r2SCAN shifted to the HSE06 gap run on topaz-type Al2GeO4F2 finished: zero-frequency electronic refractive index = 1.62, optical permittivity ε_opt = 2.63, n(589 nm) = 1.63, Δn (long-wavelength limit) = 0.005, birefringence at 589 nm = 0.004, Abbe number = 79
r2SCAN shifted to the HSE06 gap run on Pd4SrO8 (#166) finished: zero-frequency electronic refractive index = 2.45, optical permittivity ε_opt = 6.02, n(589 nm) = 2.69, Δn (long-wavelength limit) = 0.504, birefringence at 589 nm = 0.652, threshold energy for direct absorption of 1 per micrometer = 1.60 eV